DFT results

According to DFT-PBE, tetragonal InHgO (space group P4/mmm) (using the InNaO cell parameters) has a computed VBM–CBM gap of 0.00 eV. At the revPBE level, BaAl2HfO6 (space group P4/mmm) (at 7.5 GPa) (remark: doubtful) shows a mh* (harmonic average over directions) of 1.803 m_0. According to optB86b-vdW, MgB2H8 (space group P42nm) (+0.5% biaxial strain in the (100) plane) has a me* of 0.63 m_0. According to SevenNet-0 (machine-learned potential), orthorhombic La3NbO7 (space group Cmmm) (remark: without LO-TO splitting) has a highest Γ-point phonon frequency of 637 cm⁻¹. At the PET-OMat-S (machine-learned potential) level, trigonal Al2NP (space group P3m1) (at 1.5 GPa) shows a cell volume per atom of 15.0 Å³ per atom. According to DFT-PBEsol, Ta2O5 (space group Pbam) (+2.4% shear strain between [100] and [010]) has a me* of 0.69 m_0. At the PET-MAD-S 1.6+D3(BJ) (machine-learned potential) level, trigonal WMoSe3Te (space group P3m1) ((0001) in-plane biaxial strain of +2%) shows an energy relative to the unstrained structure of 9.630 meV/atom and a direction-averaged in-plane stress σip (positive for tension) of 3.470 GPa. At the SevenNet-0 (machine-learned potential) level, orthorhombic Pt10GaAlP2 (space group Pmmm) (+3% strain along the [100] axis, no transverse cell relaxation) shows an energy relative to the unstrained structure of 10.29 meV/atom and a σ (uniaxial, tension positive) of 6.839 GPa.